[r²SCAN+rVV10] α-cristobalite SiO2(101) with 4.9 single silanols per nm², reaction O-Zr(NEtMe)2(OH)* + H2O → O-Zr(NEtMe)(OH)2* + HNEtMe (co-reactant's ligand exchange; following O-H* + Zr(NEtMe)4 → O-Zr(NEtMe)3* + HNEtMe and then O-Zr(NEtMe)3* + H2O → O-Zr(NEtMe)2(OH)* + HNEtMe; the grafted Zr is bonded to one O and one OH of the surface), 1.63 nm² cell: saddle-point distance R(Zr···O) of the bond formed in the reaction = 2.25 Å, saddle-point distance R(H···O) of the bond formed in the reaction = 1.79 Å, saddle-point distance R(H···N) of the bond formed in the reaction = 1.44 Å, transition-state O-H bond length, shorter of the two bonds broken = 0.99 Å, interatomic O-H distance at the TS for the longer of two bonds that break = 1.13 Å, saddle-point distance R(Zr···N) of the bond broken in the reaction = 2.21 Å
[TASK] interstitial O near the SiO₂/GaN(11̄00) interface, amorphous SiO₂ side of interface 1, depth 0.7 Å, bound to 2 Ga and 1 Si in the +2 charge state, 1 Ga and 1 Si in the -2 state (remark: one site in one model; shallow levels aren't counted; includes a wider rearrangement of the stack; the defect moves or rebonds away from this site): lowest-energy charge state with the Fermi level at the GaN valence band edge = 2 e, stable charge state for the Fermi level at the GaN conduction band minimum = -2 e
[ωB97X-D3(BJ)] gaseous Ti(OMe)4(OMe2)⁺, doublet, cation of: (dimethyl ether)tetramethoxotitanium: distance from the Ti centre to the nearest ligand O atom = 1.756 Å, max. central atom-ligand distance d(Ti-O) = 2.167 Å, smallest oxygen–titanium–oxygen angle = 83 deg, maximum O-Ti-O angle = 177 deg
[RPBE//r²SCAN+rVV10] I-Si(100) surface (2×1, 1 I on each dimer atom), etch step F2(g) → F (on a further I) + F (on a further I), with none of the surface's bonds parted, and I-I formed (the first reaction of F2 near the Si-Si dimer bond of (*Si)2(*SiI)SiI), A_cell = 1.18 nm² (remark: not checked against measurements; includes the strain of a crowded layer): product energy minus the sum of the isolated reactant energies = -1.23 eV
[r²SCAN on r²SCAN+rVV10 geometries] hydroxylated wurtzite ZnO(10-10), with 3.0 terminal OH, 3.0 bridging OH and 3.0 H2O per nm², Mo atom (in ClMoO2; bonded to 2 O and Cl, and to O of the surface) of reacted MoO2Cl2 (split into ClHMoO3 (with OH from the slab, with no bond to the surface) and Cl (on Zn)), coverage 0.75 per nm² (remark: other products may be lower): ground-state QTAIM charge of Mo = 2.55 e
[GGA-PBEsol] GaAs(110), clean surface, band of the antisymmetric N-C stretch of CH3 bonded to N (one mode per cell) at the reacting site after the step SiMe3(NMe2) → SiMe3* + NMe2*, 1.4 nm² per periodic cell (remark: the product may have lower forms): mean bond length ⟨r⟩ of the stretching bonds = 1.438 Å
[RPBE] tetragonal TiO₂ in I4₁/amd, no. 141, anatase, shearing (010) planes in the [100] direction, other stresses allowed to relax (remark: past the first instability in r2SCAN): true shear stress τ at γ = 17.5% = 10.3 GPa, true shear stress τ at γ = 21% = 12.2 GPa, true shear stress τ at γ = 24.5% = 14.0 GPa, true shear stress τ at γ = 28% = 15.4 GPa, true shear stress τ at γ = 31.5% = 16.5 GPa, true shear stress τ at γ = 35% = 16.9 GPa
[TASK on r²SCAN geometries] W-doped InGaZnO₄ (R3m, 6.25% of Ga sites, 7.7×10²⁰ cm⁻³), separate Ga and Zn layers, neutral dopants (periodic supercell), pristine r2SCAN lattice, site symmetry 3m, spin-orbit coupling excluded (remark: not checked against measurements; another form is close in energy, and other methods may prefer it): tungsten character of the conduction band edge = 0.7 %, exchange splitting of the conduction band minimum (minority minus majority spin) = 0.035 eV